Heusler LiNi₂Ge; DFT-r2SCAN; net moment: 0.0 μB per atom
In₁₆SnSe₈S₁₅ (space group Cm); HSEsol; calculated least direct gap: 1.78 eV; calculated band gap with spin-orbit coupling: 1.68 eV; density: 4.26 g/cm³; energy above competing phases: 96 meV/atom
SnGe₂O₆ (space group C2/c); r2SCANh; energy of formation: -1.8 eV per atom
SmZrN₂ (space group R3̄m); DFT-PBEsol; bulk modulus: 210 GPa